DFT results

Compound, System, Method, Remark, Result
interstitial H2O (molecular or as 2 OH) in amorphous InGaZnO4 quenched at 3 K/ps, "Fermi level at the conduction band minimum, against water vapour", HISS, "a learned potential made the glass; not checked against measurements, and a related check on crystals missed; without dispersion", "standard deviation over sites beside voids of the formation energy (charge 0, as two hydroxyls) 0.36 eV; standard deviation over sites beside voids of the formation energy (charge 0, as a whole molecule) 0.19 eV"
"MoCl5 adsorbed on amorphous SiO2 (OSiMe3: 2.1 nm⁻², OH: 2.1 nm⁻²)", "adsorbed as the whole molecule, 0.69 per square nanometre", r2SCAN+rVV10, "distant slab atoms move, so it may depend on the cell's size; one small patch, and a learned potential made the glass; the surface is metastable, as it has a lower form", "shortest bond from adsorbate Mo to surface O 2.32 Å; shortest hydrogen bond (O-H···Cl, from the surface's H to the acceptor) 2.57 Å; largest change in Mo-Cl bond length on adsorption 0.078 Å"